Formula, Symmetry, Case, Theory, Calculated band gap [eV]
Ni4 Pd3 Pt1, I4/mmm, "(001) biaxial strain, ε∥ = +3%, ε⊥ = 0", DFT-r2SCAN, 0.0
C₁₀H₂₄N₂NiO₆, C2, P = 3 GPa, PBEsol+DMFT, 4.2
Pb3ZnSe3Te, Pmm2, -, MN12-SX, 0.6
As2 La8 S3 Sb3, C2/m, -, r2SCAN+rVV10+SOC, 0.0